Computed values

r²SCAN predicts that LaNb2Co9 [R-3m, #166] has a nearest neighbours (Co–Co) of 2.37 Å, a nearest neighbours (Nb–Co) of 2.76 Å and a nearest neighbours (La–Co) of 2.82 Å.
r²SCAN predicts that Fe2CuAl [F-43m, #216] has a volume of 12.2 Å³ per atom.
r²SCAN gives LaAgAuIn [F-43m, #216] a states at the Fermi level of 0.37 per eV per atom.
r²SCAN gives Ta5AlSi2 [I4/mcm, #140] a colour CIELAB (L*) of 76, a colour CIELAB (a*) of 0.00, a colour CIELAB (b*) of 4 and a colour CIELAB (C*) of 4.